Simulation summary

With HSE06 on r2SCAN geometries, we obtain for Si-doped InAlP2 (P-4m2, 1.4×10²¹ cm⁻³, 12.5% of In sites substituted) (non-SOC calculation, ordered alloy host at its undoped r2SCAN lattice constants, periodic neutral impurity array) (remark: this method missed its lab check) a computed change in E_g on adding as many electrons to the undoped host in jellium of -0.070 eV.

Calculations on Re-substituted 2H-MoS2 (P63/mmc, 3.12% of Mo replaced, N_Re = 5.8×10²⁰ cm⁻³) (bulk layered material, ordered neutral dopants, lattice constants fixed at pristine r2SCAN+rVV10 values, SOC neglected) with r2SCAN on r2SCAN+rVV10 geometries (remark: the same calculation in HSE06 missed its lab check) yield a computed change in E_g on adding as many electrons to the undoped host in jellium of -0.003 eV.